First-principles data

monoclinic W4Mo3 in C2/m, no. 12 by r2SCAN => lattice parameter along the a axis 18.15 Å, unit-cell parameter b 4.476 Å, lattice parameter c 2.736 Å
trigonal Fr3HCl2 in P-3m1, no. 164, Cs_Fr (next to 3 Cl and 3 H), substituted fraction x = 1/12 by HSE06 => theoretical maximum gap around the Fermi energy 3.680 eV, theoretical electronic gap between occupied and empty levels 3.680 eV
rhombohedral SrAu2Cu in R-3m, no. 166 by HISS => theoretical band gap Eg 0.00 eV
CuSn2, film with its surfaces parallel to the (001) planes, thickness ~12 Å, Al replacing the outermost Sn atoms by PBEsol => vacuum work function 4.11 eV